{"compound": "AgAuIn2O4", "space_group": "No. 187", "method": "MACE-MPA-0 (machine-learned potential)", "Hill shear modulus [GPa]": 33.65, "Hill-averaged Young's modulus [GPa]": 90.98, "C11 [GPa]": 139.0, "C12 [GPa]": 59.81, "C13 [GPa]": 76.78, "C33 [GPa]": 264.1}